B4 N1 P3 [Pmm2, No. 25] / DFT-PBE / cell parameter a: 3.073 Å / lattice constant b: 6.165 Å / lattice parameter c: 4.320 Å
cubic Ag2O [Pn-3m, No. 224] / DFT-PBEsol / cell parameter a: 4.707 Å / crystallographic density Dx: 7.382 g/cm^3 / mean nearest-neighbour (NN) spacing: 2.038 Å / mean O–neighbor distance (4 nearest neighbors): 2.038 Å [expt.: a = 4.74 Å (C3 (cuprite type), diffraction), density = 7.2 g/cm³ (cubic, 298 K)]
Al1 Ga1 O3 [R3c, No. 161] / DFT-PBEsol / cell parameter a: 4.893 Å / lattice parameter c: 13.21 Å / crystallographic density Dx: 5.264 g/cm^3 / mean nearest-neighbour (NN) spacing: 1.886 Å / min. internuclear distance: 1.878 Å
Cu1 S1 Sc1 Te1 [Pmm2, No. 25], Ti substitutional on Sc, 1 in 8 / DFT-r2SCAN / cell parameter a: 4.013 Å / lattice constant b: 4.770 Å / lattice parameter c: 4.501 Å / doped-site bond distance d_avg, averaged over the 2 nearest neighbours: 2.363 Å / change in average atomic volume: -0.871 %
Mo1 S8 V1 W2 [Pmm2, No. 25], Bi substitutional on W (site 2 of 2), 1 in 4 / PBE+D3(BJ) / cell parameter a: 3.245 Å / lattice constant b: 11.92 Å / lattice parameter c: 5.599 Å / doped-site bond distance d_avg, averaged over the 6 nearest neighbours: 2.615 Å / change in average atomic volume: 5.721 %
Mo3 S6 Se2 Ta1 [Pm, No. 6], As substitutional on S (site 1 of 6), 16.7% As / PBE+D3(BJ) / cell parameter a: 5.573 Å / lattice constant b: 3.199 Å / lattice parameter c: 12.33 Å / doped-site bond distance d_avg, averaged over the 3 nearest neighbours: 2.590 Å / change in average atomic volume: 0.370 %
Mo4S5Se3 [P3m1] / PBE+D3(BJ) / cell parameter a: 3.195 Å / lattice parameter c: 24.64 Å
AgCuSn [I4/mmm] / DFT-PBE / cell parameter a: 4.216 Å / lattice parameter c: 12.76 Å / crystallographic density Dx: 8.493 g/cm^3 / mean nearest-neighbour (NN) spacing: 2.740 Å / min. internuclear distance: 2.711 Å